First-principles data

Within GGA-PBEsol, TiAgGe (I4/mmm) is found to have an E$_{form}$ of -0.33 eV atom⁻¹.
BaMg$_{4}$Si$_{3}$ (P4/mmm) was studied in r²SCAN+rVV10, where its E$_{form}$ equals -0.35 eV atom⁻¹.
Within GGA-PBE, CTiO4 (I41/amd) is found to have an E$_{form}$ of -2.00 eV atom⁻¹.
Within rSCAN, Au$_{3}$CuSn$_{4}$ (P$\bar{3}$m1) (remark: doubtful: it includes the strain energy of another functional's geometry) is found to have an E$_{form}$ of -0.10 eV atom⁻¹.
Al$_{3}$Ti$_{2}$ (R$\bar{3}$m) was studied in r²SCAN, where its E$_{form}$ equals -0.11 eV atom⁻¹.
ZnPbPSb (I212121) was studied in r²SCAN+rVV10+SOC (remark: doubtful: it includes the strain energy of another functional's geometry), where its E$_{form}$ equals 0.03 eV atom⁻¹.
Within GGA-PBEsol, CsCl-type cobalt monoaluminide (remark: doubtful: it includes the strain energy of another functional's geometry) is found to have an E$_{form}$ of -0.59 eV atom⁻¹. Experiment gives CoAl (Pm-3m) a formation enthalpy of -110 kJ/mol, or -0.56 eV/atom.
TaVCN (P3m1) was studied in GGA-PBEsol, where its E$_{form}$ equals -0.70 eV atom⁻¹.
Within SCAN, Ti$_{2}$SiGe (Pmma) is found to have an E$_{form}$ of -0.44 eV atom⁻¹.
wurtzite beryllium telluride (P6$_{3}$mc) was studied in PET-OMAD-S (machine-learned potential), where its E$_{form}$ equals -0.35 eV atom⁻¹.
PbMgSe$_{2}$ (P3m1) was studied in rev-vdW-DF2, where its E$_{form}$ equals -0.82 eV atom⁻¹.
Within PET-OMat-S (machine-learned potential), CdAl (R$\bar{3}$m) is found to have an E$_{form}$ of 0.12 eV atom⁻¹.
Within GGA-PBEsol, MgCdHF$_{3}$ (Cmcm) is found to have an E$_{form}$ of -2.08 eV atom⁻¹.
Within PBE+U, ilmenite nickel titanium oxide is found to have an E$_{form}$ of -2.61 eV atom⁻¹. Experimentally, NiTiO3 (R-3) has a formation enthalpy of -1202.4 kJ/mol, or -2.4924 eV/atom (298 K).
Within GGA-PBE, HfZr$_{2}$MoF$_{12}$ (R$\bar{3}$m) (remark: doubtful: it includes the strain energy of another functional's geometry) is found to have an E$_{form}$ of -3.03 eV atom⁻¹.
Ge$_{2}$ZrTiO$_{6}$ (P4mm) was studied in SevenNet-0 (machine-learned potential), where its E$_{form}$ equals -2.24 eV atom⁻¹.